{"compound": "rhombohedral Mg₂Zn₃Se₄Te", "space_group": "R3m, no. 160", "method": "HSE06", "theoretical smallest direct gap [eV]": 1.544}
{"compound": "rhombohedral Ga₂TeS", "space_group": "R3m, no. 160", "system": "at 2 GPa", "method": "r2SCAN+D3(BJ)", "volume [Å³/atom]": 24.4}